Computed values

PET-OMat-S (machine-learned potential) predicts that CsKNa2Te2 in P4mm, no. 99 (+2.4% biaxial strain in the (110) plane) (remark: without LO-TO splitting) has an ω_max(Γ) of 167 cm-1.

PET-OMAD-S (machine-learned potential) predicts that BaGaBi in P3m1, no. 156 has an atomic volume of 32.7 A^3/atom.